DFT results

[r²SCAN] LaCu2Sn (Pmmn, orthorhombic): states at the Fermi level = 0.43 per eV per atom
[r²SCAN] Pt5Ag3 (Amm2, orthorhombic): states at the Fermi level = 0.84 per eV per atom
[r²SCAN] Pd7BiSb2 (I4/mmm, tetragonal): states at the Fermi level = 0.58 per eV per atom
[r²SCAN] CuAgAu2 (Pmm2, orthorhombic): states at the Fermi level = 0.26 per eV per atom
[r²SCAN] CaIr2O6 (Pnma, orthorhombic): states at the Fermi level = 0.28 per eV per atom
[r²SCAN] A15 Mo3Ge (Pm-3n, cubic): states at the Fermi level = 0.46 per eV per atom
[r²SCAN] Ta5Ir4Au (P4/mmm, tetragonal): states at the Fermi level = 0.72 per eV per atom
[r²SCAN] Ag8Zn4Bi (I4/mmm): states at the Fermi level = 0.30 per eV per atom
[r²SCAN] PdPt3Cu6 (P21/m, monoclinic): states at the Fermi level = 0.43 per eV per atom
[r²SCAN] Y4Mg3Al (R-3m, rhombohedral): states at the Fermi level = 0.85 per eV per atom
[r²SCAN] Mg2Pd8Si (Immm, orthorhombic): states at the Fermi level = 0.29 per eV per atom
[r²SCAN] MnRu4Ga3 (I4/mmm, tetragonal): states at the Fermi level = 0.70 per eV per atom
[r²SCAN+rVV10] Ag3RuCl8 (C222, orthorhombic): states at the Fermi level = 0.40 per eV per atom
[r²SCAN] Co4IrGa5 (P4/mmm): states at the Fermi level = 0.28 per eV per atom
[r²SCAN] Y3Pt7Ge2 (Cmmm, orthorhombic): states at the Fermi level = 0.37 per eV per atom
[r²SCAN] PdIn2Sn2 (I41/amd, tetragonal): states at the Fermi level = 0.45 per eV per atom
[r²SCAN] Ni2GaGe (P21): states at the Fermi level = 0.42 per eV per atom
[r²SCAN] V2FeCoP2 (Pmc21): states at the Fermi level = 0.29 per eV per atom
[r²SCAN] Pu2C3 (I-43d, cubic): states at the Fermi level = 0.53 per eV per atom
[r²SCAN] Y2Ru3Si5 (Ibam, orthorhombic): states at the Fermi level = 0.16 per eV per atom
[r²SCAN] CaRh3 (C2/m): states at the Fermi level = 1.07 per eV per atom
[r²SCAN] V3CS3 (P21/m): states at the Fermi level = 0.24 per eV per atom
[r²SCAN] Ba2Pd3PtSn4 (P-4m2, tetragonal): states at the Fermi level = 0.52 per eV per atom
[r²SCAN] Ti4GeC2Sb (P-6m2, hexagonal): states at the Fermi level = 0.50 per eV per atom
[r²SCAN] LaAgAu (P-6m2, hexagonal): states at the Fermi level = 0.73 per eV per atom
[r²SCAN] Nb3B4 (Immm, orthorhombic): states at the Fermi level = 0.28 per eV per atom
[r²SCAN] Sc2Mg2Ag2CdTl (P-4m2, tetragonal): states at the Fermi level = 0.32 per eV per atom
[r²SCAN] Ti2InSb3 (P-4m2, tetragonal): states at the Fermi level = 0.26 per eV per atom
[r²SCAN] Fe2TiAl (P4/mmm, tetragonal): states at the Fermi level = 0.52 per eV per atom
[r²SCAN] SmNiSi3 (Cmmm, orthorhombic): states at the Fermi level = 0.24 per eV per atom
[r²SCAN] BaIr2Sn2 (I4/mmm, tetragonal): states at the Fermi level = 0.27 per eV per atom
[r²SCAN] Tl-1201 (TlBa2CuO5): states at the Fermi level = 0.38 per eV per atom